Calculated properties

the insertion reaction SiHCl3 + SiHCl → SiH2ClSiCl3 in the gas phase was studied in transition-state theory with Eckart tunneling on r2SCAN-D4//ωB97X-D3(BJ) (remark: the same calculation in ωB97M-V missed its lab check on rates; may be far slower at low pressure), where its log₁₀ of the rate coefficient in cm³ molecule⁻¹ s⁻¹ at 100 °C in the high-pressure limit equals -12.3, its log₁₀ of the rate coefficient in cm³ molecule⁻¹ s⁻¹ at 200 °C in the high-pressure limit equals -12.7, its log₁₀ of the rate coefficient in cm³ molecule⁻¹ s⁻¹ at 300 °C in the high-pressure limit equals -13.0 and its log₁₀ of the rate coefficient in cm³ molecule⁻¹ s⁻¹ at 400 °C in the high-pressure limit equals -13.2.
Within r2SCAN+rVV10, the reaction S-S + CH3OH → S-OCH3 + H-S of one molecule with one S-S bond in amorphous-phase GeS2 (at one typical 2.05 Å bond, attacked S bonded to 1 S and 1 Ge, leaving S bonded to 1 S and 1 Ge at 101° to the bond) (remark: a learned potential made the glass) is found to have a computed E_g(Γ) before the molecule arrives of 1.73 eV, a computed cell bandgap at the Γ point with the molecule adjacent, prior to reaction of 1.71 eV and a computed supercell band gap at Γ in the product state of 1.70 eV.
Within r²SCAN, one impact of a neutral 25 eV Ar atom on α-cristobalite SiO2(101) with 4.9 OCH3 per nm² (incident along the normal, aimed at a point 0.1 Å from the highest Si atom, on a line that passes 1.24 Å from H 1.9 Å above the top and 1.33 Å from C 0.8 Å above the top, slab at 0 K, at the moment of the greatest force on the projectile) (remark: not checked against measurements; one trajectory, not a mean) is found to have a potential energy V (zero for the slab at rest with the projectile far away) of 6.96 eV.
Within r²SCAN, Ru on the Si site at the coincidence interface between tetragonal WSi2(110) and Ti-terminated TiN(111) (solute coverage 1 atom per 0.71 nm², 4:9 coincidence cell, 0.2° rotation, TiN strained 1.2% and 0.4%) (remark: this method missed its lab check; an idealized interface, with no sites tried inside the TiN; the conductor would break within itself first) is found to have a Rice-Wang embrittlement energy per solute atom, signed negative for embrittlers and positive for cohesion enhancers, solute ending up on the WSi2 fracture surface of -1.00 eV and a solute effect on work of separation, ΔW_sep per unit area, solute on the WSi2 cleavage surface of -0.23 J/m2.
gaseous MoCpCl (name: chloro(cyclopentadienyl)molybdenum) was studied in binary-encounter-Bethe (BEB) theory on G0W0 levels//ωB97X-D3(BJ) (remark: not checked against measurements), where its 50 eV total electron ionisation (EI) cross-section equals 21.3 Å², its 70 eV total electron ionisation (EI) cross-section equals 22.0 Å², its 100 eV total electron ionisation (EI) cross-section equals 21.1 Å², its 200 eV total electron ionisation (EI) cross-section equals 16.4 Å², its 500 eV total electron ionisation (EI) cross-section equals 9.52 Å² and its 1000 eV total electron ionisation (EI) cross-section equals 5.74 Å².
The F-Fe pair (F_O–Fe_Ga) in beta-Ga2O3 (charge 0, spin 2, on the O site with 3 Ga at a mean 1.91 Å and the Ga site with 6 O at a mean 2.00 Å, about C1 symmetry, nucleus: O with 3 Ga at 1.86 to 2.01 Å and 1 Fe at 2.19 Å, 2.19 Å from the atom with the most spin, mean of 2 alike) was studied in HSE06 (remark: the sign means little, as η is near 1), where its quadrupolar coupling constant χ of oxygen-17 equals -3.12 MHz and its quadrupolar asymmetry parameter η_Q equals 0.91.
12.5 cat.% Y + 6.25 cat.% Si co-doped tetragonal ZrO2 (P42/nmc) with compensating O vacancies on 3.12% of O sites (fully relaxed, single Zr26Y4Si2O62 SQS) was studied in HSE06 (remark: the same calculation in r2SCAN+rVV10 missed its lab check; the tetragonal cell is distorted, and is tetragonal only on average), where its mean static relative permittivity at constant strain equals 29.1, its smallest eigenvalue of the static ε_r tensor at zero strain change equals 24.5, its intermediate principal value of the clamped static dielectric tensor equals 28.1 and its largest principal static dielectric constant at fixed strain equals 34.8.
Within r²SCAN, a Ti vacancy in antiferrodistortive TiSrO3 (total spin moment of 1 μB in the -1 charge state and 0 μB in the -2 charge state, with a metastable structure in the -2 charge state) (remark: one charge is never the lowest (negative U); depends on the cell's size; may include a distortion of the host itself; from an extrapolated curve; such barriers missed their lab check, and real ones can be far lower) is found to have a Marcus barrier height for electron trapping at the defect with charge -1 of 0.00 eV, a classical barrier for hole capture at charge state -2 (configuration-coordinate diagram) of 0.00 eV and a ΔE_b for h⁺ capture (Marcus), initial charge state -2 of 0.01 eV.
the reaction of TiBr4 with PH3 to form Ti(PH2)Br3 and HBr in the gas phase was studied in transition-state theory with Eckart tunneling on CCSD(T)//ωB97X-D3(BJ) (remark: the same calculation in ωB97M-V missed its lab check on rates; its basis overbinds saddles with such heavy atoms, so the barrier is probably too low), where its log₁₀ of the rate coefficient in cm³ molecule⁻¹ s⁻¹ at 100 °C in the high-pressure limit equals -34.5, its log₁₀ of the rate coefficient in cm³ molecule⁻¹ s⁻¹ at 200 °C in the high-pressure limit equals -29.9, its log₁₀ of the rate coefficient in cm³ molecule⁻¹ s⁻¹ at 300 °C in the high-pressure limit equals -26.8 and its log₁₀ of the rate coefficient in cm³ molecule⁻¹ s⁻¹ at 400 °C in the high-pressure limit equals -24.6.
Within rev-vdW-DF2, the reaction Ir(EtCp)(cod)* → Ir(EtCp)* + cod* on Ir(111) precovered with 1.2 (EtCp) per nm² (1.61 nm² cell, cod: 1,5-cyclooctadiene) (remark: a lower path, on which other bonds change too, may exist; DFT didn't follow the whole path) is found to have a d_TS(Ir-C), breaking bond of 2.06 Å, an absolute value of the transition-state imaginary frequency, frozen slab of 140 cm^-1, a transition-state net Bader charge of the adsorbate of 0.22 e and a ΔE_ZPE‡ for the forward reaction of -0.13 eV.
Within PBEsol ΔSCF on r2SCAN+rVV10 geometries, a surface O atom (bonded to 2 Hf, and to C of the adsorbate; 0.1 Å above the adsorbate-free surface's top heavy atom; O-Hf 2.41 to 2.43 Å, O-adsorbate C 1.24 Å) beside reacted hexafluorobutadiene (split into C4F4 (on Hf and O) and 2 × F (on Hf)) on pristine (001) facet of m-HfO2 (surface coverage 0.95 nm⁻²) (remark: its lab check passed, but had no case like this; the surface is metastable, as it has a lower form; other products may be lower; less sure, as electrons probably drifted into a level that the hole pulls down) is found to have an O 1s binding energy (referenced to the vacuum level of the adsorbate-free surface, calibrated to one measured line) of 539.24 eV and an O 1s chemical shift referenced to the substrate's own O 1s line of 3.06 eV.
An O atom (bonded to 3 In; 3.43 Å from the defect) at an O vacancy with one H 2.5 Å away (charge -1; as H on metal; the missing O was bonded to 4 In; the metals nearest to the vacant site are In at 1.9 Å, In at 2.0 Å, In at 2.0 Å, In at 2.4 Å and In at 3.7 Å) in amorphous InGaZnO_x (In/Ga/Zn molar ratio 4/1/1) was studied in r²SCAN (remark: such values missed their lab check; a learned potential made the glass; the structure isn't a minimum in HSE06; it may ionize in a larger cell; metals trap two of the electrons, and in HSE06 such forms are almost never as stable as charge +1; includes a lasting rearrangement of the glass), where its ¹⁷O quadrupole coupling constant (C_Q) equals 6.29 MHz and its η_Q equals 0.25.
B on C's site next to S on C's site in 4H-SiC in P63mc (4H polytype, charge -1, on the C site with 4 Si at 1.88 to 1.90 Å and the C site with 4 Si at 1.89 Å) was studied in r²SCAN, where its Bader effective charge of an individual Si atom at a distance of 1.3 Å from the defect center equals 2.51 e, its Bader effective charge of an individual Si atom at a distance of 2.2 Å from the defect center equals 2.71 e, its q_Bader(Si) averaged over 2 atoms 2.5 Å from the defect center equals 2.56 e, its Bader effective charge of an individual Si atom at a distance of 3.2 Å from the defect center equals 2.72 e, its Bader effective charge of an individual Si atom at a distance of 3.3 Å from the defect center equals 2.58 e and its Bader effective charge of an individual C atom at a distance of 3.4 Å from the defect center equals -2.79 e.
Si-C oxidation in SiF3-CH2SiH3 (SiC or SiCO cluster model) by H2SO5, aqueous (multi-step oxidation pathway, 3 extra explicit waters, 1 mol L⁻¹ pre-associated etchant) was studied in r2SCAN-D4/SMD//B3LYP-D4 (remark: this method missed its lab check; the change with temperature is unreliable; B3LYP-D4 and ωB97M-V disagree, so the saddle may be misplaced), where its log10 of the reaction rate per bond in 1/s from the Eyring equation at 80 °C with the preassociated etchant complex at 1 M equals -1.6 and its log10 of the reaction rate per bond in 1/s from the Eyring equation at 130 °C with the preassociated etchant complex at 1 M equals -1.0.
Within PBEsol ΔSCF on r2SCAN+rVV10 geometries, an O atom (in C4MoO4; bonded to C, and to 3 Ti of the surface; one of 3 alike) of reacted Mo(CO)6 (split into C4MoO4 (on Ti), C (on Ti), O (on Ti) and CO (on Ti)) on bare Ti(0001) slab (surface coverage 0.84 nm⁻²) (remark: its lab check passed, but had no case like this; other products may be lower) is found to have an O 1s binding energy (referenced to the Fermi level, calibrated to one measured line) of 532.30 eV.
Within r²SCAN, an In atom (bonded to 6 O at 2.12 to 2.42 Å) in amorphous InGaZnO_x (In/Ga/Zn molar ratio 1/4/1) (melt-quench model no. 3, without defects) (remark: such values missed their lab check, which had only other elements; a learned potential made the glass) is found to have a nuclear quadrupole interaction constant C_Q(¹¹⁵In) of -105 MHz and a η_Q of 0.66.
A Ru atom (in a molecule with no bond to the surface; bonded to 10 C) of intact adsorbed Ru(EtCp)2 on hydroxylated (0001) surface of α-Al2O3 with a bridging OH density of 15.3 nm⁻² (surface coverage 0.73 nm⁻²) was studied in HSE06 ΔSCF on r2SCAN+rVV10 geometries (remark: its lab check passed, but had no case like this; its calibration, in a metal, may not carry over; less sure for a transition metal in a compound), where its Ru 3d5/2 binding energy (referenced to the vacuum level of the adsorbate-free surface, calibrated to one measured line) equals 284.70 eV.
One impact of a neutral 25 eV He atom on Si(100)-(2×1):Br with one Br per dimer Si atom (vertical incidence, aimed 0.1 Å from the highest Si, line passing 0.77 Å from an Br at z = +2.1 Å and 0.10 Å from an Si at z = 0 (z up from the top), slab 0 K, at the projectile's peak force) was studied in r2SCAN+rVV10 on r2SCAN geometries (remark: not checked against measurements; one trajectory, not a mean), where its potential energy V (zero for the slab at rest with the projectile far away) equals 14.21 eV.
Within DD-RSH-CAM, Ir on Si's site in HfSiO4 in I41/amd (remark: spin-orbit coupling matters here, and is left out; less sure for a partly filled d or f shell; an unsure finite-size correction) is found to have an E(-4/-5) - E_VBM of 7.04 eV and an E_CBM - E(-4/-5) of 1.86 eV.
Within r²SCAN, an O atom (bonded to 2 In, 1 Ga and 1 Zn; 2.71 Å from the defect) at an O vacancy holding one H (charge -1; as H on metal; the missing O was bonded to 2 In and 1 Ga; nearest metals In at 2.0 Å, Ga at 2.2 Å, In at 2.3 Å, In at 3.4 Å and Ga at 3.6 Å) in amorphous InGaZnO_x (In/Ga/Zn molar ratio 3/1/1) (remark: such values missed their lab check; a learned potential made the glass; metals trap two of the electrons, and in HSE06 such forms are almost never as stable as charge +1) is found to have a ¹⁷O quadrupole coupling constant (C_Q) of 4.35 MHz and a η_Q of 0.32.
the gas-phase protolysis transition state [PtF6···CH3CH(CH3)OH]‡ leading to Pt(CH3CH(CH3)O)F5 + HF (triplet pathway, step 2 of 2) was studied in ωB97X-D3(BJ), where its absolute frequency of the imaginary mode equals 114 cm^-1, its sum of Hirshfeld atomic charges Σq over the fragment from reactant 1 equals -0.27 e and its spin density summed over the first reactant's atoms equals 0.98.
Within LAK on r2SCAN geometries, a Ga atom (neighbours O at 1.91, 1.91, 1.91 and 2.12 Å; H at 1.67 Å; nearest metal In at 3.13 Å; 1.67 Å from the defect) at an O vacancy holding two H (charge 0; as two H on metals; the missing O was bonded to 1 In and 2 Ga; nearest metals Ga at 1.9 Å, Ga at 2.0 Å, In at 2.5 Å, In at 3.1 Å and In at 3.3 Å) in indium gallium oxide (amorphous, 2 In per 1 Ga) (remark: such values missed their lab check; a learned potential made the glass; the sign means little, as η is near 1) is found to have a nuclear quadrupole coupling constant C_Q of ⁷¹Ga of -15.4 MHz and a η_Q of 0.95.
An O atom (bonded to 3 Si at 1.80 to 1.90 Å; 2.6 Å from the defect's centre; 0.4 Å into the 4H-SiC from the interface at the C face (000-1) of 4H-SiC) at a Si vacancy (charge +1; spin moment 1 μB; 1.4 Å into the 4H-SiC from the interface at the C face (000-1) of 4H-SiC) in a stack of SiO2 on the (0001) and (000-1) surfaces of 4H-SiC was studied in PBEsol ΔSCF on HSE06 geometries (remark: atoms' shifts narrowly missed their lab check; one small model of the interface; the mean of any spin-split line; atoms move off their sites), where its ΔBE (O 1s, same atom, with defect minus without) equals 1.65 eV.
Within r2SCAN ΔSCF on r2SCAN+rVV10 geometries, a Cl atom (in a molecule with no bond to the surface; bonded to Hf; one of 2 alike) of intact adsorbed HfCp2Cl2 on NH2/NH-terminated β-Si3N4(0001) with 6.0 NH2 nm⁻² and 6.0 NH nm⁻² (surface coverage 0.67 nm⁻²) (remark: not checked against measurements) is found to have a core-level Cl 2p3/2 binding-energy shift (relative to Cl bonded to Hf in gaseous HfCp2Cl2) of -1.08 eV, an initial-state part of the Cl 2p3/2 shift (relative to Cl bonded to Hf in gaseous HfCp2Cl2) of -0.41 eV and a final-state (screening) part of the Cl 2p3/2 shift (relative to Cl bonded to Hf in gaseous HfCp2Cl2) of -0.67 eV.
an interstitial Ge defect in the near-interface region of a HfO2/SiO2/Si0.75Ge0.25(001) stack with the Si0.75Ge0.25 strained to match Si (2.3 Å into the amorphous SiO2 from interface 4, the lower (001) face of Si0.75Ge0.25 against SiO2, bonded to 3 O at charge +2, bonded to 1 H + 1 O + 1 Si at charge 0, Fermi level at the VBM of Si0.75Ge0.25, against Ge) was studied in HISS (remark: one site in one model; not checked against measurements), where its defect formation energy in charge state +2 equals 2.37 eV and its defect formation energy in charge state +1 equals 2.33 eV.
Mn incorporated on the Al sublattice in AlN (charge 0, spin 2, about C3v symmetry, nucleus: Al with 4 N at 1.88 to 1.91 Å, 3.09 Å from the atom with the most spin, mean of 3 alike) was studied in r2SCAN on HSE06 geometries, where its ²⁷Al C_Q equals -2.51 MHz and its local spin population from Voronoi analysis equals 0.009 electrons.
the reaction Ta((CH3)3CN)(N(CH3)2)3(NH2)* → Ta((CH3)3CN)(N(CH3)2)3* + NH2* on N-terminated ε-TaN(10-11) was studied in optB88-vdW//rev-vdW-DF2 (remark: the same calculation in rev-vdW-DF2 missed its lab check), where its activation energy from the adsorbed reactant equals 0.23 eV.
Within r2SCAN+rVV10//rev-vdW-DF2, the acac-release step BH2OC(CH3)(CHC(CH3)(O))* ⟶ acac* + BH2* at the Rh(100) surface (acac: acetylacetonate) (remark: the same calculation in rev-vdW-DF2 missed its lab check; further bonds break past the saddle) is found to have a transition-state energy referenced to the vapour-phase reactant of -1.99 eV.
A W atom (in Cl3W; bonded to 3 Cl, and to 4 Ta of the surface) of the adsorbed product of the step WCl4* → WCl3* + Cl* (earlier: WCl5 dissociates at its bond to Cl) on bare Ta(110) slab (surface coverage 0.81 nm⁻²) was studied in r2SCAN ΔSCF on r2SCAN+rVV10 geometries (remark: its lab check passed, but had no case like this; its calibration, in a metal, may not carry over; the product may have lower forms; less sure for a transition metal in a compound), where its W 4f7/2 binding energy (referenced to the Fermi level, calibrated to one measured line) equals 30.79 eV.
Within PBE0-D3(BJ)//ωB97X-D3(BJ), the reaction of MoO(CH3O)Cl3 with CH3OH to form MoO(CH3O)2Cl2 and HCl in the gas phase (remark: the same calculation in ωB97M-V missed its lab check on transition metals' reaction enthalpies) is found to have a ΔH of reaction at 298 K of -24.9 kJ mol⁻¹.
A neutral Si vacancy in IrSi in Pnma (rich limits set by the pure elements or spontaneous vacancies, ignoring other compounds) was studied in PBEsol on r2SCAN geometries (remark: not checked against measurements), where its formation energy under Ir-rich conditions equals 2.17 eV and its formation energy under Si-rich conditions equals 3.62 eV.
Within r2SCAN+rVV10, an isolated Pt adatom on single-layer WS2 is found to have a nearest-neighbour distance to S at the preferred adsorption site of 2.28 Å, a vertical adatom height in the most favourable adsorption site, referenced to the clean surface's outermost atom of 1.22 Å, a Bader charge in the most favourable adsorption site of 0.05 e and a magnitude of the Hirshfeld atomic spin population N↑ − N↓ of the adatom at the minimum-energy site of 0.00 μ_B.